Simulation summary

- mercurous oxide (P21/c): DFT-r2SCAN average volume per atom 20.4 Å³ per atom
- Hf3Pd4Bi4 (Amm2): r2SCAN with spin-orbit coupling r²SCAN spin-splitting energy ΔE at the VBM 34 meV, Rashba parameter at the VBM (r2SCAN) 0.33 eV Å, r²SCAN VB-edge uniaxial spin fraction 55 %, CB-edge spin splitting Δc from r2SCAN 19 meV, r2SCAN Rashba coefficient αR at the CBM 0.67 eV Å
- Na3VSe3S (R3c): at 0 K, r2SCAN+rVV10 largest component of the clamped Pockels tensor 12.70 pm/V, maximum n³r (clamped) 189.0 pm/V, maximum clamped electro-optic figure of merit n³r/ε (ε along the field) 17.84 pm/V
- Th(CN2)2 (I4/mcm): DFT-r2SCAN optical permittivity ε_opt 4.83